First-principles data

Sb solute atom at the Σ9 (114) symmetric tilt grain boundary about the [1-10] axis in body-centred cubic Mo, solute concentration at the boundary of 1 atom/0.84 nm²; r²SCAN (remark: not checked against measurements); solute segregation energy at the as-cleaved fracture surface, no redistribution to more stable sites, relative to a substitutional site in bulk Mo (negative means attraction to the surface): -2.76 eV